CCSD(T)//PBE0-D3(BJ) gives the gas-phase reaction HfH4 → HfH3 + H (remark: not checked against measurements) a bond dissociation enthalpy at 298 K of 333.7 kJ/mol.

PBEsol on HSE06 geometries predicts that a substitutional germanium impurity at the nitrogen site (Ge_{N}) in beta-trisilicon tetranitride (space group P63/m) (charge -2, spin 1/2, on the N site with 3 Si at a mean 1.74 Å, about Cs symmetry) (remark: this charge is never the stable one) has a net spin on all the Ge atoms of 0.01 electrons, a net spin on all the N atoms of 0.38 electrons and a net spin on all the Si atoms of 0.62 electrons.

ωB97M-V/SMD//B3LYP-D4 gives the cleavage of the Si–Si bond in the Si cluster model Si(OH)3-SiH3 by aqueous HF2⁻ (2 further explicit waters, etchant at 1 mol/L, associative path) (remark: this method missed its lab check) an electronic energy of the reactant complex relative to the separated reactants of -50.9 kJ/mol, an electronic energy of the first transition state relative to the separated reactants (Si-F forms) of -14.6 kJ/mol, an electronic energy of the intermediate relative to the separated reactants (adduct) of -36.5 kJ/mol, an electronic energy of the second transition state relative to the separated reactants (Si-Si breaks and H transfer) of -0.7 kJ/mol and an electronic energy of the product complex relative to the separated reactants of -170.0 kJ/mol.

PBEsol on HSE06 geometries predicts that N on O's site next to a vacancy of O in rutile GeO2 (space group P42/mnm) (charge +2, spin 1/2, about C2v symmetry, nucleus: N with 3 Ge at 1.86 to 2.11 Å, part of the defect and with the most spin) has an isotropic ¹⁴N hyperfine coupling a of 24.3 MHz, an axial ¹⁴N hyperfine coupling b (A∥ = a + 2b) of 36.6 MHz, a quadrupole coupling eQVzz/h of ¹⁴N of 1.60 MHz and a net spin on the atom (in its Voronoi cell) of 0.762 electrons.

r2SCAN predicts that V_O in a-InGaZnO4 (168-atom sample no. 2) (remark: a learned potential made the glass; not checked against measurements; the RPA puts such levels lower in energy) has a transition level below conduction band (+2/0, between each charge's most stable site) of -0.50 eV.

RPBE + defect scattering theory predicts that an aluminum vacancy (V_{Al}) in Ni2Al3 (space group P-3m1) (the 1a Al site) (remark: not checked against measurements) has a residual resistivity in the dilute limit (averaged over directions) of 15.1 μΩ cm per at.%.

r2SCAN+rVV10 predicts that an F atom (in CF; bonded to C) of reacted CF2 (split into CF (on Ni and Si) and F (on Si)) on pristine NiSi(010) in the Pnma setting with b as the smallest lattice parameter (coverage 0.89 per nm²) (remark: the thin slab distorts; the surface is metastable, as it has a lower form; other products may be lower) has a bond length F-C of 1.37 Å and a height above the adsorbate-free surface's top heavy atom of 2.3 Å.

transition-state theory on r2SCAN+rVV10 gives the reaction O-H* + HfCl4 → O-HfCl3* + HCl at a full inhibitor layer of iodoethane (bound by EtI → C2H5* + I*; 1.7 per nm²), less one molecule per cell, on amorphous HfO2 with 6.7 OH per nm² (1.19 nm² cell, gas at 10 Pa) (remark: not checked against measurements; one patch of a glass that a learned potential made; with estimated vibrations) a Arrhenius activation energy of the reaction from the adsorbed state (250 °C) of 1.52 eV, a log10 of the prefactor of the reaction from the adsorbed state in s⁻¹ (250 °C) of 13.1, a log10 of the rate constant of the reaction from the adsorbed state in s⁻¹ (250 °C) of -1.5, a log10 of the reverse rate constant in s⁻¹ (250 °C) of 5.3, a Arrhenius activation energy of desorption of the gaseous product (250 °C) of 0.52 eV and a log10 of the prefactor of desorption of the gaseous product in s⁻¹ (250 °C) of 14.2.

r2SCAN on r2SCAN+rVV10 geometries predicts that the reaction B-N + NH3 → B-NH2 + H-N of one molecule with one B-N bond in threefold-coordinated (sp²) amorphous BN (at one 1.5 Å bond picked as typical, with the attacked B bonded to 3 N, and the leaving N to 3 B at angles of 114° and 115° to the bond) (remark: barely checked against measurements; the glass is a bond-switching model; other bonds change too; probably about 0.2 eV too low, to judge by coupled cluster on molecules; the highest of 2 saddles; includes the molecule's move from another atom, where it may react more easily) has an activation barrier (from the molecule's lowest state beside the bond) of 1.73 eV.

rev-vdW-DF2 predicts that AlCl* on Al/Ir-terminated IrAl(110) (1.02 nm² cell) (remark: the surface itself rearranges; a forced packing, past saturation) has a work function (10.8 per nm²) of 4.99 eV.

PW6B95-D3(BJ)//ωB97X-D3(BJ) gives the gas-phase protolysis Ir(MeCp)(chd) + HCOOH → Ir(HCOO)(chd) + MeCpH (MeCpH: 1-methylcyclopentadiene, chd: 1,3-cyclohexadiene) (remark: the same calculation in ωB97M-V missed its lab check on activation energies) an activation enthalpy at 298 K (from separated reactants, singlet path) of 139.7 kJ/mol.

rev-vdW-DF2 predicts that substitutional Mg at the Nb site 0.7 Å below the Si-terminated NbSi2(10-12) surface (remark: this method missed its lab check on pure metals) has a substitution energy (Mg taken from solid Mg, Nb returned to solid Nb) of 0.90 eV and a segregation energy (from the like site 4.1 Å deep, negative if this site is favored) of -1.93 eV.